glaserite-type K<sub>1.5</sub>Na<sub>0.5</sub>MoO<sub>4</sub> (space group P-3m1), neutral vacancy on the O sublattice (2-fold site), 42-atom cell; DFT-LDA (remark: doubtful); computed largest energy gap near the Fermi level: 2.546 eV
hexagonal RbK₂Bi(112̄0) (space group P6̄m2), film thickness 9.3 Å; WC; computed E<sub>gap</sub>: 0.0 eV